First-principles data

compound, symmetry, system, theory, remark, result, measured
Pb5CdS3Se3, Pmm2, "neutral Li interstitial, 24-atom cell, from the pure elements", HSE06 hybrid DFT, doubtful: it includes the strain energy of another functional's geometry, energy of formation -0.12 eV, -
BaSr2In3, -, "(101) film, about 8 Å thick ({310} on the underlying cubic axes), with Ga for the outermost In", DFT (PBEsol), -, theoretical band-gap energy 0.00 eV, -
La2 Rh1 (11-20), R-3m, d_slab = 6.4 Å, r2SCAN+SOC, -, work function φ 2.80 eV, -
C3 Ge2 S3 Si1 Zn3, P31m, -, HSE06 hybrid DFT, doubtful: it includes the strain energy of another functional's geometry, enthalpy of mixing ΔH_mix from the P3m1 end members ZnGeCS and ZnSiCS -4.635 meV/atom, -
Mo1 Pt5, -, "thin (010)-oriented layer, approximately 12 Å thick", DFT-LDA, -, work function φ 5.53 eV, -
I2 S1 Sb2 Se1, Pm, "nanosheet, 3-layer slab", r2SCAN+D3(BJ), doubtful, VBM depth below vacuum 5.50 eV, -
trigonal Se, P3121, -, rVV10, -, theoretical largest Eg near the Fermi energy 0.562 eV; theoretical energy separation between the highest filled and lowest empty states 0.562 eV, band gap = 1.77 eV (hexagonal)
As2 Ca1 Ga2, P6_3/mmc, "Hg replacing Ga, 1 out of 28", HSE06 hybrid DFT, -, theoretical largest Eg near the Fermi energy 0.405 eV; theoretical energy separation between the highest filled and lowest empty states 0.000 eV, -
Mg1 Pb3 Se2 Te2, R3m, "Cl replacing Se (next to 3 Mg and 3 Pb), 1 out of 8", HSE06 hybrid DFT, -, theoretical largest Eg near the Fermi energy 0.700 eV; theoretical energy separation between the highest filled and lowest empty states 0.000 eV, -
Ga4 Ir3 Pt1, P4/mmm, "Hg replacing Ga (14-fold site), 1 out of 16", r2SCAN+SOC, -, electronic DOS in a window of about ±0.4 eV centered on the Fermi energy 0.260 states/eV per atom, -
Nb1 S6 Sn1 W1, -, "Se replacing S (next to 2 Nb and 1 W) in a sheet, 1 out of 30", r2SCAN meta-GGA, -, work function φ 5.90 eV, -
Al1 Ca2 Cu3 Ge4, P-4m2, "neutral N interstitial defect, supercell of 30 atoms", optPBE-vdW, -, electronic DOS in a window of about ±0.4 eV centered on the Fermi energy 0.289 states/eV per atom, -